DFT results

* anatase TiO2 with 2 Gd for Ti and 1 O vacancy in 12 formula units, lowest arrangement found, stress-free, space group P1, the ideal anatase cell's axes a ≤ b, single domain at 0 K and fixed strain: r2SCAN+rVV10 with PBEsol's Born charges and ε∞ (remark: this method missed its lab check; the anatase cell is partly reconstructed) εr along b between E = −1 and +1 MV/cm 31.6, field-induced polarization at 1 MV/cm along the b axis, for the stiffer field polarity 2.66 μC cm⁻², Wst (1 MV/cm, E ∥ b, stiffer sense) 1.32 J/cm³, b-axis polarisation at 1 MV/cm relative to zero field (softer sense) 2.76 μC cm⁻², energy storage density at 1 MV/cm along b, in the softer direction 1.38 J/cm³
* Hf-doped SrTiO3 perovskite (1 Hf replacing Ti per 4 f.u.), P2 film in (001) orientation, epitaxial strain η = +3%, pseudocubic axes chosen so that a ≤ b, one domain, lattice vectors held fixed, T = 0 K: r2SCAN+rVV10 with PBEsol's Born charges and ε∞ (remark: this method missed its lab check; for one orientation of the dopants; the cell is polar, so this may be a frozen ferroelectric's response; omits the quantum motion that keeps real SrTiO3 non-polar) relative permittivity normal to the film between −1 and +1 MV/cm 99.9, induced polarization along the film normal at E = 1 MV/cm 8.75 μC cm⁻², energy density ∫E dP on charging to 1 MV/cm along the surface normal 3.55 J/cm³
* rutile TiO2 with 1 N for O and 1 F for O in 16 formula units, lowest arrangement found, stress-free, space group Fmm2, the ideal rutile cell's axes a ≤ b, single domain at 0 K and fixed strain: GGA-PBEsol (remark: the same calculation in r2SCAN+rVV10 missed its lab check; functionals disagree on how polar it is; the cell is polar, so this may be a frozen ferroelectric's response; undoped rutile TiO2 comes out much too soft) large-signal permittivity along c over ±1 MV/cm 309, induced polarization ΔPc (E ∥ c, 1 MV/cm) 27.29 μC cm⁻², energy storage density at 1 MV/cm along c 8.89 J/cm³
* rutile TiO2 with 1 In for Ti and 1 V for Ti in 8 formula units, lowest arrangement found, stress-free, space group P1, the ideal rutile cell's axes a ≤ b, single domain at 0 K and fixed strain: DFT-LDA (remark: the same calculation in r2SCAN+rVV10 missed its lab check; the cell is polar, so this may be a frozen ferroelectric's response; undoped rutile TiO2 comes out much too soft) large-signal permittivity along c over ±1 MV/cm 68.1, polarization change ΔP from 0 to 1 MV/cm along the stiffer of the ±c directions 5.93 μC cm⁻², volumetric energy density stored at a c-axis bias of 1 MV/cm of the stiffer polarity 2.95 J/cm³, field-induced polarization at 1 MV/cm along c (softer field polarity) 5.95 μC cm⁻², stored energy density W at E = 1 MV/cm (E ∥ c, softer sense) 2.96 J/cm³
* rutile TiO2 with 1 Ba for Ti and 1 O vacancy in 8 formula units, lowest arrangement found, stress-free, space group Cm, the ideal rutile cell's axes a ≤ b, single domain at 0 K and fixed strain: GGA-PBEsol (remark: the same calculation in r2SCAN+rVV10 missed its lab check; the rutile cell is partly reconstructed; undoped rutile TiO2 comes out much too soft) large-signal permittivity along c over ±1 MV/cm 28.5, polarization change ΔP from 0 to 1 MV/cm along the stiffer of the ±c directions 2.43 μC cm⁻², volumetric energy density stored at a c-axis bias of 1 MV/cm of the stiffer polarity 1.21 J/cm³, field-induced polarization at 1 MV/cm along c (softer field polarity) 2.44 μC cm⁻², stored energy density W at E = 1 MV/cm (E ∥ c, softer sense) 1.22 J/cm³
* Gd-doped rutile TiO2 with 2 Gd replacing Ti and 1 O vacancy per 8 formula units, minimum-energy configuration among those tried, relaxed to σ = 0, SG C2, ideal rutile axes a ≤ b, one domain, 0 K, constant strain: DFT-LDA (remark: the same calculation in r2SCAN+rVV10 missed its lab check; undoped rutile TiO2 comes out much too soft) large-signal permittivity along c over ±1 MV/cm 49.9, induced polarization ΔPc (E ∥ c, 1 MV/cm) 4.33 μC cm⁻², energy storage density at 1 MV/cm along c 2.18 J/cm³
* rutile-phase TiO2 with 3 substitutional Sn on the Ti sublattice per 8-formula-unit supercell, one quasi-random cell, stress-free, space group Imm2, the ideal rutile cell's axes a ≤ b, single domain at 0 K and fixed strain: r2SCAN+rVV10 with PBEsol's Born charges and ε∞ (remark: this method missed its lab check; functionals give different space groups; the cell is polar, so this may be a frozen ferroelectric's response; undoped rutile TiO2 comes out much too soft) εr along b between E = −1 and +1 MV/cm 53.9, field-induced polarization at 1 MV/cm along the b axis, for the stiffer field polarity 4.35 μC cm⁻², Wst (1 MV/cm, E ∥ b, stiffer sense) 2.14 J/cm³, b-axis polarisation at 1 MV/cm relative to zero field (softer sense) 5.02 μC cm⁻², energy storage density at 1 MV/cm along b, in the softer direction 2.60 J/cm³
* TiO2 (anatase, 8 f.u.) with Ti partially replaced by 4 Al and 4 Sb, stress-free P2/c cell, most stable atomic arrangement found, axes from the ideal anatase lattice (a ≤ b), evaluated for a single domain at 0 K with strain clamped: DFT-LDA (remark: the same calculation in r2SCAN+rVV10 missed its lab check) εr along b between E = −1 and +1 MV/cm 9.22, b-axis polarisation at 1 MV/cm relative to zero field 0.73 μC cm⁻², stored energy density U under an electric field of 1 MV/cm along b 0.36 J/cm³
* rutile TiO2 with 1 La_Ti and 1 Li_i per 8-f.u. cell, minimum-energy configuration among those tried, relaxed to σ = 0, SG P1, ideal rutile axes a ≤ b, one domain, 0 K, constant strain: GGA-PBEsol (remark: the same calculation in r2SCAN+rVV10 missed its lab check; the rutile cell is partly reconstructed; the cell is polar, so this may be a frozen ferroelectric's response; undoped rutile TiO2 comes out much too soft) large-signal permittivity along c over ±1 MV/cm 53.2, polarization change ΔP from 0 to 1 MV/cm along the stiffer of the ±c directions 4.37 μC cm⁻², volumetric energy density stored at a c-axis bias of 1 MV/cm of the stiffer polarity 2.13 J/cm³, field-induced polarization at 1 MV/cm along c (softer field polarity) 4.88 μC cm⁻², stored energy density W at E = 1 MV/cm (E ∥ c, softer sense) 2.49 J/cm³
* rutile TiO2 with 1 Sn for Ti in 8 formula units, (110) film at +2% biaxial strain, space group Cm, the ideal rutile cell's axes a ≤ b, single domain at 0 K and fixed strain: GGA-PBEsol (remark: the same calculation in r2SCAN+rVV10 missed its lab check; the cell is polar, so this may be a frozen ferroelectric's response; undoped rutile TiO2 comes out much too soft) relative permittivity normal to the film between −1 and +1 MV/cm 95.1, induced polarization along the film normal at E = 1 MV/cm 8.33 μC cm⁻², energy density ∫E dP on charging to 1 MV/cm along the surface normal 4.08 J/cm³
* Ca-doped SrZrO3 perovskite (4 Ca replacing Sr per 8 f.u.), one quasi-random cell, stress-free, space group Pm, pseudocubic axes a ≤ b ≤ c, single domain at 0 K and fixed strain: r2SCAN+rVV10 with PBEsol's Born charges and ε∞ (remark: not checked against measurements; the perovskite cell's tilts and polarity may come from its cation order; the cell is polar, so this may be a frozen ferroelectric's response) relative permittivity εr in the a direction from the D–E chord between ±1 MV/cm 42.8, ΔPa at E = 1 MV/cm 3.70 μC cm⁻², a-axis stored energy density U at 1 MV/cm 1.83 J/cm³
* superlattice built from repeated rutile TiO2/ZrO2 (001) bilayers, 2/2 cation-layer stacking, stress-free I-4 structure, ideal rutile axes, a ≤ b, monodomain, clamped-cell response at 0 K: r2SCAN+rVV10 with PBEsol's Born charges and ε∞ (remark: this method missed its lab check; undoped rutile TiO2 comes out much too soft) εr (E ⊥ layers, between ±1 MV/cm) 61.7, change in cross-plane polarization from 0 to 1 MV/cm 5.37 μC cm⁻², out-of-plane ESD at 1 MV/cm 2.68 J/cm³
* perovskite SrTiO3 with 1 Ge for Ti in 4 formula units, stress-free, space group P4/m, pseudocubic axes a ≤ b ≤ c, single domain at 0 K and fixed strain: GGA-PBEsol (remark: the same calculation in r2SCAN+rVV10 missed its lab check; omits the quantum motion that keeps real SrTiO3 non-polar) εr along b between E = −1 and +1 MV/cm 129, b-axis polarisation at 1 MV/cm relative to zero field 11.36 μC cm⁻², stored energy density U under an electric field of 1 MV/cm along b 4.31 J/cm³
* a (001) superlattice of anatase TiO2 and SnO2, 2 and 2 cation planes in turn, stress-free, space group Pmma, the ideal anatase cell's axes a ≤ b, single domain at 0 K and fixed strain: r2SCAN+rVV10 with PBEsol's Born charges and ε∞ (remark: this method missed its lab check) εr (E ⊥ layers, between ±1 MV/cm) 13.6, change in cross-plane polarization from 0 to 1 MV/cm 1.12 μC cm⁻², out-of-plane ESD at 1 MV/cm 0.56 J/cm³
* perovskite SrTiO3 with 2 Y for Ti and 1 O vacancy in 8 formula units, lowest arrangement found, stress-free, space group P1, pseudocubic axes a ≤ b ≤ c, single domain at 0 K and fixed strain: GGA-PBEsol (remark: the same calculation in r2SCAN+rVV10 missed its lab check; the cell is polar, so this may be a frozen ferroelectric's response; omits the quantum motion that keeps real SrTiO3 non-polar) relative permittivity εr in the a direction from the D–E chord between ±1 MV/cm 35.6, induced polarization along the a axis at 1 MV/cm for the stiffer field polarity 2.82 μC cm⁻², energy storage density (ESD) at 1 MV/cm in the stiffer of the ±a directions 1.37 J/cm³, field-induced polarization along a at 1 MV/cm (softer sense) 3.32 μC cm⁻², Wst (1 MV/cm, E ∥ a, softer sense) 1.72 J/cm³
* rock-salt MgO supercell with 1 of its 16 Mg atoms replaced by Be, (111) film clamped to the lattice of NbN, space group Cm, pseudocubic axes a ≤ b ≤ c, single domain at 0 K and fixed strain: r2SCAN+rVV10 with PBEsol's Born charges and ε∞ (remark: not checked against measurements; r2SCAN+rVV10 misses the rise in permittivity seen in real (Be,Mg)O films) relative permittivity normal to the film between −1 and +1 MV/cm 12.3, induced polarization along the film normal at E = 1 MV/cm 1.00 μC cm⁻², energy density ∫E dP on charging to 1 MV/cm along the surface normal 0.50 J/cm³
* anatase TiO2 with 1 Zr for Ti in 8 formula units, (001) film at +2% biaxial strain, space group P2, the ideal anatase cell's axes a ≤ b, single domain at 0 K and fixed strain: r2SCAN+rVV10 with PBEsol's Born charges and ε∞ (remark: this method missed its lab check; the cell is polar, so this may be a frozen ferroelectric's response) relative permittivity normal to the film between −1 and +1 MV/cm 32.5, induced polarization along the film normal at E = 1 MV/cm 2.79 μC cm⁻², energy density ∫E dP on charging to 1 MV/cm along the surface normal 1.39 J/cm³
* NaTaO3 perovskite, biaxially strained (001) film, ε = -1%, Pnma structure, apc ≤ bpc, single domain, clamped (constant strain), T = 0 K: GGA-PBEsol (remark: the same calculation in r2SCAN+rVV10 missed its lab check; the soft mode is very sensitive to the pseudopotentials) relative permittivity normal to the film between −1 and +1 MV/cm 167, induced polarization along the film normal at E = 1 MV/cm 14.67 μC cm⁻², energy density ∫E dP on charging to 1 MV/cm along the surface normal 5.77 J/cm³
* Ca-alloyed RP Sr2TiO4 (1 Sr → Ca per 4 f.u.), stress-free, space group Cm, the ideal Ruddlesden-Popper cell's axes a ≤ b, single domain at 0 K and fixed strain: r2SCAN+rVV10 with PBEsol's Born charges and ε∞ (remark: this method missed its lab check; the cell is polar, so this may be a frozen ferroelectric's response) relative permittivity εr in the a direction from the D–E chord between ±1 MV/cm 75.2, ΔPa at E = 1 MV/cm 6.57 μC cm⁻², a-axis stored energy density U at 1 MV/cm 3.36 J/cm³
* rutile TiO2 supercell (8 formula units) with 1 Al substituting for Ti and 1 F for O, most stable structure found, P1 symmetry, monodomain (101) film epitaxially constrained to MoO2, axes referred to ideal rutile, evaluated at fixed strain and 0 K: r2SCAN+rVV10 with PBEsol's Born charges and ε∞ (remark: this method missed its lab check; functionals disagree on how polar it is; for one orientation of the dopants; the cell is polar, so this may be a frozen ferroelectric's response; undoped rutile TiO2 comes out much too soft) relative permittivity normal to the film between −1 and +1 MV/cm 109, change in out-of-plane polarization from 0 to 1 MV/cm, for the stiffer sign of the field 8.30 μC cm⁻², out-of-plane Wst at 1 MV/cm (stiffer field polarity) 3.85 J/cm³
* a (110) superlattice of rutile TiO2 and SnO2, 2 and 1 cation planes in turn, stress-free, space group P2/m, the ideal rutile cell's axes a ≤ b, single domain at 0 K and fixed strain: GGA-PBEsol (remark: the same calculation in r2SCAN+rVV10 missed its lab check; the rutile cell can't hold a distortion that may lower it; undoped rutile TiO2 comes out much too soft) εr (E ⊥ layers, between ±1 MV/cm) 36.2, change in cross-plane polarization from 0 to 1 MV/cm 3.12 μC cm⁻², out-of-plane ESD at 1 MV/cm 1.56 J/cm³
* perovskite-type CaTiO3 in which yttrium replaces 2 of the calcium atoms and aluminum replaces 2 of the titanium atoms in 8 formula units, monodomain at 0 K and constant strain, one unstressed quasi-random configuration, SG P1, pseudocubic lattice parameters a ≤ b ≤ c: GGA-PBEsol (remark: the same calculation in r2SCAN+rVV10 missed its lab check; the perovskite cell's tilts and polarity may come from its cation order; the cell is polar, so this may be a frozen ferroelectric's response; r2SCAN+rVV10 overestimates undoped CaTiO3's permittivity) relative permittivity εr in the a direction from the D–E chord between ±1 MV/cm 72.7, induced polarization along the a axis at 1 MV/cm for the stiffer field polarity 6.31 μC cm⁻², energy storage density (ESD) at 1 MV/cm in the stiffer of the ±a directions 3.01 J/cm³, field-induced polarization along a at 1 MV/cm (softer sense) 6.39 μC cm⁻², Wst (1 MV/cm, E ∥ a, softer sense) 3.03 J/cm³
* Al-doped rutile TiO2 with 2 Al replacing Ti and 1 O vacancy per 8 formula units, most stable structure found, P1 symmetry, monodomain (101) film epitaxially constrained to IrO2, axes referred to ideal rutile, evaluated at fixed strain and 0 K: GGA-PBEsol (remark: the same calculation in r2SCAN+rVV10 missed its lab check; undoped rutile TiO2 comes out much too soft) relative permittivity normal to the film between −1 and +1 MV/cm 67.2, change in out-of-plane polarization from 0 to 1 MV/cm, for the stiffer sign of the field 5.62 μC cm⁻², out-of-plane Wst at 1 MV/cm (stiffer field polarity) 2.73 J/cm³
* anatase cell of 16 TiO2 units in which lutetium replaces 2 of the titanium atoms and 1 oxygen atom is missing, lowest arrangement found, stress-free, space group Pm, the ideal anatase cell's axes a ≤ b, single domain at 0 K and fixed strain: DFT-LDA (remark: the same calculation in r2SCAN+rVV10 missed its lab check; functionals disagree on whether it's polar; the cell is polar, so this may be a frozen ferroelectric's response) relative permittivity εr in the a direction from the D–E chord between ±1 MV/cm 57.7, ΔPa at E = 1 MV/cm 5.02 μC cm⁻², a-axis stored energy density U at 1 MV/cm 2.27 J/cm³